First-principles data

At the PBEsol level, ordered Hf0.25Zr0.75O2 in C2/m (at 4 GPa) (remark: doubtful) shows an orientationally averaged effective hole mass (harmonic average) of 0.694 m₀.
According to r2SCAN, K2LaLuS4 in C2/m has an orientationally averaged effective hole mass (harmonic average) of 0.698 m₀.
At the PBEsol level, LaScSi2O7 in C2 (at 16 GPa) (remark: doubtful) shows an orientationally averaged effective hole mass (harmonic average) of 1.998 m₀.
At the PBE level, RbCl in Pm-3m (-1% biaxial strain in the (110) plane) (remark: doubtful) shows an orientationally averaged effective hole mass (harmonic average) of 1.410 m₀.
At the PBE level, Ca3SSe2 in P3m1 shows an orientationally averaged effective hole mass (harmonic average) of 0.681 m₀, a Voigt–Reuss–Hill shear modulus of 30.12 GPa, a Young's modulus (Voigt–Reuss–Hill average) of 75.15 GPa and a ΔE relative to the P-6m2 ordered structure (38% unlike pairs) of -5.025 meV atom⁻¹.
At the r2SCAN level, Ag3SBr in R3 (remark: doubtful) shows an orientationally averaged effective hole mass (harmonic average) of 2.164 m₀.
At the PBEsol level, SiO2 in Ama2 (-2% biaxial strain in the (100) plane) (remark: doubtful) shows an orientationally averaged effective hole mass (harmonic average) of 4.488 m₀.
At the PBE level, cubic perovskite PbSnO3 in Pm-3m (on the lattice of CaSnO3) (remark: doubtful) shows an orientationally averaged effective hole mass (harmonic average) of 1.436 m₀.
At the LDA level, CdI2-type HfS2 (+3.38% shear strain between [1-100] and [0001]) shows an orientationally averaged effective hole mass (harmonic average) of 0.618 m₀, an energy relative to the unstrained structure of 1.199 meV atom⁻¹ and a stress in shear of 0.511 GPa.
According to r2SCAN, Ge5HfN8 in I-4 has an orientationally averaged effective hole mass (harmonic average) of 1.095 m₀.
At the PBEsol level, Al3Ta3N8 in P-6 (remark: doubtful) shows an orientationally averaged effective hole mass (harmonic average) of 1.367 m₀.
At the r2SCAN level, InGa3Al2P6 in P3m1 shows an orientationally averaged effective hole mass (harmonic average) of 0.371 m₀.